According to HSE06 hybrid DFT, Sn incorporated on the Al sublattice (13-fold site) in IrAl₂ [P31m] (1 of 36 replaced) has a density of electronic states g(E) within roughly 0.4 eV on either side of the Fermi level of 0.181 states/eV per atom. According to DFT (PBEsol), V5Al3 [C2/m] has a density of electronic states g(E) within roughly 0.4 eV on either side of the Fermi level of 0.905 states/eV per atom. According to BEEF-vdW, Fe incorporated on the Cu sublattice (14-fold site) in WRuCu₂Al₆ [C2] (1 of 6 replaced) has a density of electronic states g(E) within roughly 0.4 eV on either side of the Fermi level of 0.521 states/eV per atom. At the AM05 level, Mg₂Sc₆C [Fm-3m] shows a density of electronic states g(E) within roughly 0.4 eV on either side of the Fermi level of 1.159 states/eV per atom. According to r2SCAN meta-GGA, Pd incorporated on the Zr sublattice (12-fold site) in Zr₅Te₄ [I4/m] (1 of 15 replaced) has a density of electronic states g(E) within roughly 0.4 eV on either side of the Fermi level of 0.590 states/eV per atom. At the DFT (PBEsol) level, a neutral N-site vacancy (next to 6 Cr) in Hf₂ZrCr₂N₅ [R-3m] (40 atoms/cell) shows a density of electronic states g(E) within roughly 0.4 eV on either side of the Fermi level of 0.430 states/eV per atom, a near-E_F spin polarization of 11.50 %, a cell spin magnetic moment of 17.09 Bohr magnetons and a highest spin moment of any atom of 2.138 Bohr magnetons. At the mBEEF level, a neutral Nb-site vacancy in NbIrCo₂ [P4/mmm] (32 atoms/cell) shows a density of electronic states g(E) within roughly 0.4 eV on either side of the Fermi level of 0.877 states/eV per atom. According to N12, YAu₈Al₂ [C2/m] has a density of electronic states g(E) within roughly 0.4 eV on either side of the Fermi level of 0.293 states/eV per atom. At the DFT (PBEsol) level, neutral In on the Se site (next to 1 Ge and 3 In) in ordered Sn₀.₅Ge₀.₅In₂Se₄ [R3m] (28 atoms/cell) shows a density of electronic states g(E) within roughly 0.4 eV on either side of the Fermi level of 0.276 states/eV per atom. At the r2SCAN+rVV10 level, a neutral Ir vacancy (site 1 of 2) in Ti6Ir7Al16 [Fm-3m] (29-atom cell) shows a density of electronic states g(E) within roughly 0.4 eV on either side of the Fermi level of 0.441 states/eV per atom. According to HSE06 hybrid DFT, BaZn₅ [Cmcm] has a density of electronic states g(E) within roughly 0.4 eV on either side of the Fermi level of 0.354 states/eV per atom. At the DFT-LDA level, Bi incorporated on the Pb sublattice in Pb₂CdS₂Se [I4/mmm] (1 of 10 replaced) shows a density of electronic states g(E) within roughly 0.4 eV on either side of the Fermi level of 0.154 states/eV per atom. At the r2SCAN meta-GGA level, In₅NAsP₂Sb [Pm] shows a density of electronic states g(E) within roughly 0.4 eV on either side of the Fermi level of 0.079 states/eV per atom. According to WC, ordered Mg₀.₅Zn₁.₅LaAl₂ [C222] has a density of electronic states g(E) within roughly 0.4 eV on either side of the Fermi level of 0.341 states/eV per atom. According to DFT (PBEsol), neutral Au on the Ga site in ScAuGa [P6₃/mmc] (36 atoms/cell) has a density of electronic states g(E) within roughly 0.4 eV on either side of the Fermi level of 0.572 states/eV per atom. According to HSE06 hybrid DFT, a neutral Cu-site vacancy (site 1 of 3) in Ti₅Cu₃Al₂ [P3m1] (40 atoms/cell) has a density of electronic states g(E) within roughly 0.4 eV on either side of the Fermi level of 0.541 states/eV per atom. According to HSE06 hybrid DFT, a neutral Al-site vacancy (next to 8 Cu and 4 Ti) in TiCu₄ZnAl₂ [P4/mmm] (32 atoms/cell) has a density of electronic states g(E) within roughly 0.4 eV on either side of the Fermi level of 0.368 states/eV per atom. At the HSE06 hybrid DFT level, Rb incorporated on the Ba sublattice in BaSr₂SnN [P2/m] (1 of 6 replaced) shows a density of electronic states g(E) within roughly 0.4 eV on either side of the Fermi level of 0.788 states/eV per atom. According to DFT (PBEsol), a neutral Zr-site vacancy in ZrNb₃C₄ [R-3m] (32 atoms/cell) has a density of electronic states g(E) within roughly 0.4 eV on either side of the Fermi level of 0.334 states/eV per atom. At the r2SCAN meta-GGA level, Pb incorporated on the Al sublattice (site 1 of 2) in D022 tantalum trialuminide (1 of 27 replaced) shows a density of electronic states g(E) within roughly 0.4 eV on either side of the Fermi level of 0.188 states/eV per atom. According to DFT-LDA, SrAu₂Zn₂ [I4/mmm] has a density of electronic states g(E) within roughly 0.4 eV on either side of the Fermi level of 0.405 states/eV per atom. According to rev-vdW-DF2, I incorporated on the S sublattice (next to 3 W) in ordered W₀.₅Mo₀.₅STe [P2₁/m] (1 of 8 replaced) has a density of electronic states g(E) within roughly 0.4 eV on either side of the Fermi level of 0.387 states/eV per atom. At the r2SCAN meta-GGA level, neutral La on the Ga site (5-fold site) in La₂Pt₄ZnGa₃ [P-4m2] (30 atoms/cell) shows a density of electronic states g(E) within roughly 0.4 eV on either side of the Fermi level of 0.592 states/eV per atom. At the BEEF-vdW level, Nb₃WC₄ [R-3m] shows a density of electronic states g(E) within roughly 0.4 eV on either side of the Fermi level of 0.392 states/eV per atom. At the r2SCAN+rVV10 level, Si substituting for C (site 1 of 2) in Ti8C4NO3 [R-3m] (6.25% Si) shows a density of electronic states g(E) within roughly 0.4 eV on either side of the Fermi level of 0.377 states/eV per atom. According to N12, Mg incorporated on the Si sublattice in Co₂AlSi₂ [P-3m1] (25% Mg substitution) has a density of electronic states g(E) within roughly 0.4 eV on either side of the Fermi level of 0.631 states/eV per atom. According to DFT-LDA, Cu₄ZnAl₃ [Pmma] has a density of electronic states g(E) within roughly 0.4 eV on either side of the Fermi level of 0.203 states/eV per atom. At the TASK level, Hf incorporated on the Zr sublattice in ZrTiPd [P4/nmm] (1 of 8 replaced) shows a density of electronic states g(E) within roughly 0.4 eV on either side of the Fermi level of 0.672 states/eV per atom. At the r2SCAN+rVV10 level, a neutral Sb-site vacancy (site 3 of 4) in ordered In₀.₈Al₀.₂P₀.₂Sb₀.₈ [R3m] (30 atoms/cell) shows a density of electronic states g(E) within roughly 0.4 eV on either side of the Fermi level of 0.126 states/eV per atom. According to r2SCAN meta-GGA, LaRuGe [P4/nmm] has a density of electronic states g(E) within roughly 0.4 eV on either side of the Fermi level of 0.667 states/eV per atom. According to r2SCAN meta-GGA, Na incorporated on the Sr sublattice (site 1 of 2) in Sr₂CuGa [R3m] (1 of 14 replaced) has a density of electronic states g(E) within roughly 0.4 eV on either side of the Fermi level of 0.725 states/eV per atom. At the AM05 level, Bi incorporated on the Pb sublattice in Cs₂PbCrCl₆ [I4/m] (1 of 4 replaced) shows a density of electronic states g(E) within roughly 0.4 eV on either side of the Fermi level of 0.171 states/eV per atom, a near-E_F spin polarization of 99.54 %, a cell spin magnetic moment of 17 Bohr magnetons and a highest spin moment of any atom of 3.658 Bohr magnetons.